Calculated properties

When ThTe2 [Immm, #71] is calculated with r2SCAN+rVV10, the net magnetization is 0.00 μB/atom. We ran HSEsol on CsPaSe3 [P6_3/mmc, #194] and found that its net magnetization is 0.00 μB/atom. We ran DFT-r2SCAN on titanite-type CaSi2O5 [C2/c] and found that its net magnetization is 0.00 μB/atom. When SiO2 [Pn-3m, #224] is calculated with DFT-r2SCAN, the net magnetization is 0.00 μB/atom.